First-principles data

ScInGaAlAs4 (Pm), at 0.5 GPa
functional: r2SCAN
electron effective mass: 0.13 m_e

RbPH (P1, triclinic)
functional: BEEF-vdW
electron effective mass: 0.55 m_e

rhombohedral Bi$_{2}$Te$_{3}$ (R$\bar{3}$m, rhombohedral), under uniaxial strain of +1.6% in the [0001] direction
functional: r2SCAN+D3(BJ)
electron effective mass: 0.13 m_e
measured: unstrained Bi2Te3 (tetradymite, R-3m): electron mass 0.58 m_e (density-of-states)

Al$_{3}$AuO$_{6}$ (P$\bar{1}$, triclinic), at a pressure of 2 GPa
functional: GLLB-SC
electron effective mass: 2.82 m_e

Ca$_{4}$Sn$_{2}$S$_{3}$O$_{5}$ (Pm, monoclinic), (001) biaxial strain, ε = -1%
functional: PBEsol
electron effective mass: 0.32 m_e

C$_{4}$H$_{8}$N$_{10}$O$_{8}$ (P$\bar{1}$, triclinic), (001) biaxial strain, ε = -1.5%
functional: r2SCAN+D3(BJ)
remark: doubtful
electron effective mass: 4.10 m_e

Mo$_{4}$SSe$_{3}$Te$_{4}$ (Cm, monoclinic), [010]–[100] shear strain: +1.2%
functional: LDA
electron effective mass: 0.56 m_e

CsRb$_{3}$P$_{2}$Br$_{10}$ (Pmm2, orthorhombic)
functional: optB88-vdW
remark: doubtful
electron effective mass: 0.68 m_e

Al$_{5}$NAs$_{2}$P$_{2}$ (R3m, rhombohedral)
functional: r2SCAN
electron effective mass: 0.20 m_e

HfGeO$_{4}$ (P$\bar{4}$m2, tetragonal)
functional: PBEsol
electron effective mass: 0.25 m_e

C$_{2}$Cl$_{6}$Zn (P2$_{1}$/c, monoclinic), at a pressure of 2 GPa
functional: rVV10
electron effective mass: 1.17 m_e

C$_{8}$H$_{7}$PO$_{2}$ (P2$_{1}$, monoclinic)
functional: HSE06+D3(BJ)
electron effective mass: 4.04 m_e